{"compound": "Fe5Zn", "space_group": "Cmmm", "system": "(010) surface, 5.9 Å film", "method": "GGA-PBEsol", "electron work function [eV]": 5.0}
{"compound": "Zr3Sn", "space_group": "Cmcm", "method": "r2SCAN+SOC", "calculated E_gap [eV]": 0.0, "experimental value": "Zr3Sn (A15, Pm-3n): band gap 0 eV (a metal, no gap)"}
{"compound": "Y8P4Se3", "space_group": "C2/m", "system": "neutral P vacancy (site 3 of 3), 30-atom cell", "method": "DFT-LDA", "DOS within ~0.4 eV of E_F [states/eV per atom]": 0.449}
{"compound": "Mg8In", "space_group": "I4/mmm", "method": "r²SCAN", "a-axis length [Å]": 9.500, "lattice parameter c [Å]": 4.490}
{"compound": "Sc3SnCN", "space_group": "P-3m1", "system": "neutral Sc-on-Sn antisite (ScSn), 36-atom supercell", "method": "HSE12s", "remark": "doubtful: the average over energy may be far from the value at the Fermi level itself, and can even change the other way", "DOS within ~0.4 eV of E_F [states/eV per atom]": 0.307}
{"compound": "FePd2O6", "space_group": "P-31m", "method": "r2SCAN+rVV10", "average volume per atom [A^3/atom]": 11}
{"compound": "Y3NiZn2Al3(10-10)", "space_group": "P-62m", "system": "thickness t = 18.0 Å", "method": "r²SCAN", "DOS within ~0.2 eV of E_F [states/eV per atom]": 0.654}
{"compound": "L12 TiAl3", "space_group": "Pm-3m", "system": "Sn substitutional on Al (SnAl), 1 of 24 replaced", "method": "SevenNet-0 (machine-learned potential)", "ΔE_sub [eV]": 0.5}
{"compound": "Y2Cu2Ga", "space_group": "C2/c", "method": "MACE-MPA-0 (machine-learned potential)", "min. optical phonon freq. at Γ (imag. as negative) [cm⁻¹]": 70.52}
{"compound": "TaTi7Si7Ge", "space_group": "Pm", "system": "neutral Si vacancy defect (VSi) (site 1 of 7), 32-atom supercell", "method": "MVS", "DOS within ~0.4 eV of E_F [states/eV per atom]": 0.601}
{"compound": "BeCdHgS3", "space_group": "P3m1", "system": "neutral S vacancy defect (VS) (next to 3 Cd and 1 Hg), supercell size: 24 atoms, reference: pure elements", "method": "GGA-PBEsol", "E_f [eV]": 1.6}
{"compound": "YZr2Ni9", "space_group": "R-3m", "method": "r²SCAN", "a-axis length [Å]": 4.847, "lattice parameter c [Å]": 23.67, "density [g/cc]": 8.271, "⟨d_NN⟩ [Å]": 2.495, "mean bond length at the Zr site for 16-fold coordination [Å]": 2.902}